With r2SCAN on HSE06 geometries, we obtain for the Sb_Sn-N_O complex in cassiterite (stannic oxide) (charge +1, spin 1/2, about Cs symmetry, nucleus: Sb with 5 O at 1.98 to 2.01 Å and 1 N at 2.07 Å, part of the defect, 2.07 Å from the atom with the most spin) a ¹²¹Sb quadrupolar coupling constant C_Q of 118 MHz and an atomic spin population (Voronoi partitioning) of -0.007 electrons.